First-principles data

| compound | system | functional | remark | distance from the attacked Ge to the leaving Se [Å] | distance from the attacked Ge to the molecule's N [Å] | distance from the molecule's N to the transferred H [Å] | distance from the leaving Se to the transferred H [Å] |
|---|---|---|---|---|---|---|---|
| GeSe2 in non-crystalline form | reaction Ge-Se + NH3 → Ge-NH2 + H-Se of one molecule with one Ge-Se bond, encounter complex before reaction at one typical 2.38 Å bond, first shell of attacked Ge: 4 Se, of departing Se: 2 Ge, angle at Se 80° | r2SCAN+rVV10 | a learned potential made the glass | 2.38 | 3.32 | 1.02 | 3.54 |
| amorphous GeSe | reaction Ge-Se + NH3 → Ge-NH2 + H-Se of one molecule with one Ge-Se bond, at one 2.4 Å bond picked as typical, with the attacked Ge bonded to 2 Se and 2 Ge, and the leaving Se to 2 Ge at an angle of 96° to the bond, in the product | r2SCAN+rVV10 | a learned potential made the glass; other bonds change too; the attacked bond doesn't fully break | 2.59 | 2.19 | 2.66 | 1.49 |